Simulation summary

Al$_{4}$SbAs$_{3}$ [Amm2, no. 38] was studied in SevenNet-l3i5 (machine-learned potential), where its K$_{0}$ equals 60 GPa.
Within DFT (PBEsol), ScTlF$_{4}$ [P4/mmm, no. 123] (uniaxially strained by +3% along [001]) is found to have an average lateral strain of -0.191 %.
Within DFT (PBE), ZnCdMgTe$_{3}$ [P3m1, no. 156] ((0001) in-plane biaxial strain of +1%, no out-of-plane cell relaxation) is found to have a CBM effective mass of 0.10 m_e.
CdZn5O6 [Cm] (+1.6% biaxial strain in the (100) plane) was studied in DFT (PBE), where its directionally averaged hole effective mass (harmonic mean) equals 0.283 m_e, its strain energy equals 3.180 meV per atom and its average in-plane normal stress (+ tensile, − compressive) equals 2.560 GPa.
GaAl$_{3}$O$_{6}$ [Cm, no. 8] ((010) in-plane biaxial strain of +3%) was studied in DFT (PBE), where its mean atomic volume equals 10.5 Å³/atom.
PbSnGe$_{2}$ [P$\bar{4}$m2, no. 115] (uniaxially strained by +1.5% along [100]) was studied in DFT (LDA), where its computed energy gap equals 0.00 eV.
tetragonal SrTiO3 [I4/mcm] (-1% biaxial strain in the (001) plane) was studied in DFT (PBE) (remark: doubtful), where its directionally averaged hole effective mass (harmonic mean) equals 1.658 m_e.
rocksalt vanadium carbide [Fm$\bar{3}$m, no. 225] ((001) in-plane biaxial strain of +2%) was studied in rev-vdW-DF2, where its computed energy gap equals 0.00 eV. Experiment gives unstrained VC (NaCl type, Fm-3m) a band gap of 0 eV (a metal, no gap).
AlInPAs [P3m1, no. 156] was studied in DFT (PBEsol), where its mean atomic volume equals 24.1 Å³/atom.
Within PET-OMat-S (machine-learned potential), Sn$_{2}$Au$_{2}$Ag$_{3}$Pd [Pm, no. 6] is found to have a mean atomic volume of 18.9 Å³/atom.
Within PET-MAD-S 1.6 (machine-learned potential), Al$_{2}$MgAs$_{2}$ [R$\bar{3}$m, no. 166] is found to have a G$_{Hill}$ of 34.27 GPa, a Young's modulus (Voigt–Reuss–Hill average) of 87.62 GPa, an elastic stiffness c11 of 120.5 GPa, an elastic stiffness c12 of 39.56 GPa, an elastic stiffness c13 of 39.30 GPa and an elastic stiffness c33 of 115.6 GPa.
Within mBJ, NiNaCsF$_{6}$ [F$\bar{4}$3m, no. 216] is found to have a CBM effective mass of 8.12 m_e.